* NbSc2B6 (space group P6/mmm), C-on-B substitution, 16.7% C: r2SCAN meta-GGA lattice constant a 5.276 Å, lattice constant c 3.493 Å, mean distance from the doped site to its 3 nearest neighbours 1.706 Å, change in volume per atom -2.987 %
* β-molybdenum diboride, Zn-on-Mo substitution, 1 in 8: r2SCAN meta-GGA lattice constant a 3.009 Å, lattice constant c 21.00 Å, mean distance from the doped site to its 10 nearest neighbours 2.399 Å, change in volume per atom 0.311 %
* HgBa2S3 (space group Pnma), P-on-S substitution (site 3 of 3), 8.33% P: r2SCAN meta-GGA lattice constant a 9.004 Å, lattice constant b 4.384 Å, lattice constant c 17.44 Å, mean distance from the doped site to its nearest neighbour 2.460 Å, change in volume per atom 0.715 %
* CdAg2GeS4 (space group Pmn21): HSE06 hybrid DFT lattice constant a 7.830 Å, lattice constant b 7.129 Å, lattice constant c 6.658 Å, density 4.727 g/cm³, mean distance to the nearest neighbour 2.341 Å, mean distance from Ge to its 4 nearest neighbours 2.225 Å [lab value: density 4.8334 g/cm³ (orthorhombic, Pmn2_1, X-ray density)]